Calculated properties

When a Mg-on-Cd antisite in tetragonal ordered Mg0.5Hg0.25Cd0.25S in I-42m, No. 121 (in the growth that favours it most) is calculated with r²SCAN with HSE06 band edges (remark: further charges may be stable), the formation energy with Fermi level in mid gap is 0.02 eV.
We ran r²SCAN with HSE06 band edges on N on Se's site in AgCuAl2Se4 in I-42m (in the growth that favours it most) (remark: further charges may be stable) and found that its formation energy with Fermi level at valence band top (charge 0) is 2.27 eV and its formation energy with Fermi level at valence band top (charge -1) is 2.76 eV.
When the (110) surface of ScRuPdGa in F-43m (ending in ScRuPdGa over ScRuPdGa) is calculated with DFT-r2SCAN, the work function is 4.11 eV.
When Li-site Mg in NaCl-type LiH is calculated with DFT-HSE06 (remark: further charges may be stable), the transition level above valence band (+1/0) is 3.95 eV and the transition level below conduction band (+1/0) is 0.02 eV.
When Mg-site Cr in trirutile MgTa2O6 is calculated with r²SCAN with HSE06 band edges, the zero phonon line (electron capture at charge +2) is 3.16 eV, the relaxation energy (electron capture at charge +2) is 0.90 eV, the mean phonon energy (electron capture at charge +2) is 76 meV, the lower bound on the Huang Rhys factor (electron capture at charge +2) is 11.8, the classical barrier to nonradiative capture (electron capture at charge +2) is 1.41 eV and the emission peak if radiative (electron capture at charge +2) is 2.26 eV.
We ran DFT-r2SCAN on triclinic Tl3B3S10 (112) in P-1, No. 2 (terminated by 2 S over 2 S and S, from the bulk band edges) and found that its electron affinity is 3.47 eV.
We ran DFT-HSE06 on a Se-on-Zn antisite in tetragonal ordered ZnTe0.5Se0.5 in P-4m2, No. 115 and found that its transition level above valence band (+1/0) is 0.16 eV, its transition level below conduction band (+1/0) is 1.83 eV, its transition level above valence band (0/-2) is 1.47 eV and its transition level below conduction band (0/-2) is 0.52 eV.
We ran DFT-HSE06 on the (011) surface of NaLiCO3 in P1 (ending in Li over Li2O, from the bulk band edges) and found that its ionization energy is 6.75 eV.
When Sc-site Mn in cubic Sc3Ga5O12 in Ia-3d, No. 230 is calculated with r²SCAN with HSE06 band edges (remark: further charges may be stable), the emission width at 300 K (electron capture at charge 0) is 0.75 eV.
We ran DFT-r2SCAN on a disordered solid solution of Gd2Si0.375Ge0.625O5 in P2_1/c, No. 14 and found that its energy of formation is -3.27 eV/atom.
When a K vacancy defect in triclinic K2Zn(H2P2O7)2·2H2O in P-1, No. 2 is calculated with r²SCAN with HSE06 band edges (remark: further charges may be stable), the transition level above valence band (0/-1) is 2.07 eV and the transition level below conduction band (0/-1) is 5.06 eV.
We ran DFT-HSE06 on rhombohedral Cr2Te2Se in R-3m, No. 166 and found that its theoretical layer band gap is 0.93 eV.
We ran DFT-r2SCAN on Zn2SiO4 phase II (110) (terminated by O over O and Zn, from the bulk band edges) and found that its ionization energy is 8.70 eV.
We ran DFT-r2SCAN on tetragonal Al8Ge (100) in I4/mmm, No. 139 (terminated by half a plane of Al2Ge over 3 Al) and found that its work function is 4.17 eV.
When tetragonal K4ThMo4O16 in I4_1/a, No. 88 is calculated with DFT-r2SCAN, the theoretical least direct gap with spin-orbit coupling is 4.47 eV.
We ran DFT-r2SCAN on the (101) surface of PrCuAl3 in I4mm (ending in Al over Cu) and found that its work function is 4.62 eV.